Calculated properties

When bis(N,N'-diisopropylacetamidinato)manganese adsorbed on hydroxylated α-Al2O3(0001), with 15.3 bridging OH per nm² (coverage 0.73 per nm², intact) is calculated with HSE06-D3//r²SCAN+rVV10 (remark: not checked against measurements), the adsorbate binding energy E$_b$ (more negative = stronger binding) is -1.41 eV. We ran rev-vdW-DF2 on GeH2 adsorbed on bare Cu(111) (coverage 1.14 per nm², intact) (remark: the same calculation in r2SCAN+rVV10 missed its lab check; at best metastable, as a reacted form is lower in r2SCAN+rVV10) and found that its adsorbate binding energy E$_b$ (more negative = stronger binding) is -2.36 eV. We ran HSE06-D3//r²SCAN+rVV10 on atomic chlorine adsorbed on the AlN(10-10) surface with one OH on each topmost Al atom and one H on each topmost N atom (coverage 1.08 per nm²) (remark: not checked against measurements; the surface is metastable, as it has a lower form) and found that its adsorbate binding energy E$_b$ (more negative = stronger binding) is -0.72 eV and its energy of adsorption from half an isolated Cl$_2$ molecule is 0.59 eV. When octafluorocyclobutane adsorbed on Ir(111), with a quarter layer of O in fcc hollows (2×2) (coverage 0.98 per nm², intact) is calculated with r²SCAN+rVV10 (remark: not checked against measurements), the adsorbate binding energy E$_b$ (more negative = stronger binding) is -0.50 eV. When Mo(NtBu)2(NMe2)2 adsorbed on hydroxylated monoclinic HfO2(-111), with 2.3 terminal OH and 2.3 bridging OH per nm² (coverage 0.57 per nm², intact) is calculated with r²SCAN+rVV10 (remark: not checked against measurements), the adsorbate binding energy E$_b$ (more negative = stronger binding) is -2.11 eV. When O3 adsorbed on hydroxylated rutile SnO2(110), with 4.7 terminal OH and 4.7 bridging OH per nm² (coverage 0.78 per nm², intact) is calculated with rev-vdW-DF2//r²SCAN+rVV10 (remark: not checked against measurements; depends on the slab's thickness), the adsorbate binding energy E$_b$ (more negative = stronger binding) is -0.23 eV. We ran rev-vdW-DF2//r²SCAN+rVV10 on BH$_3$ adsorbed on H-terminated Si(100)-(2×1) with one H per dimer atom (coverage 0.85 per nm², intact) (remark: not checked against measurements; counts from the monomer, though the vapour can be largely dimers) and found that its adsorbate binding energy E$_b$ (more negative = stronger binding) is -0.82 eV. We ran r²SCAN+rVV10//rev-vdW-DF2 on SiF$_3$N(CH$_3$)$_2$ on Si-terminated TaSi$_2$(10-12) (remark: the same calculation in rev-vdW-DF2 missed its lab check) and found that its adsorption energy ΔE$_{ads}$ (exothermic negative) is -0.64 eV and its ΔE$_{form}$ against gas-phase CH$_4$, NH$_3$, SiH$_4$, HF and H$_2$ is -3.30 eV. When N2H4 adsorbed on bare NiAl(110) (coverage 1.08 per nm², intact) is calculated with rev-vdW-DF2 (remark: the same calculation in r2SCAN+rVV10 missed its lab check), the adsorbate binding energy E$_b$ (more negative = stronger binding) is -1.07 eV. When RuO$_4$/hydroxylated bixbyite Y$_2$O$_3$(111), bridging OH density 3.1 nm⁻² (coverage 0.52 per nm², intact) is calculated with rev-vdW-DF2//r²SCAN+rVV10 (remark: not checked against measurements; the gap nearly closes, so it's sensitive to the cell and method), the adsorbate binding energy E$_b$ (more negative = stronger binding) is -1.31 eV. When tricarbonyl(1,3-cyclohexadiene)ruthenium adsorbed on amorphous SiO2 with 2.1 OSiMe3 and 2.1 OH per nm² (coverage 0.69 per nm², intact) is calculated with r²SCAN+rVV10 (remark: not checked against measurements; one small patch, and a learned potential made the glass; the surface is metastable, as it has a lower form), the adsorbate binding energy E$_b$ (more negative = stronger binding) is -0.79 eV. We ran ωB97M-V//r²SCAN+rVV10 on atomic F adsorbed on Ge(100)-(2×1), with one Cl on each dimer atom (coverage 0.78 per nm²) (remark: not checked against measurements; a bond of the surface opens) and found that its adsorbate binding energy E$_b$ (more negative = stronger binding) is -3.26 eV and its energy of adsorption from half an isolated F$_2$ molecule is -2.44 eV.